Calculated properties

- WSi2 (space group I4/mmm), vacancy on the silicon sublattice: r²SCAN + transition-state theory with r²SCAN vibrations (remark: this method missed its lab check on diffusion in compounds) log10 of the defect's own diffusion coefficient in cm²/s at 300 °C (in the basal plane) -7.8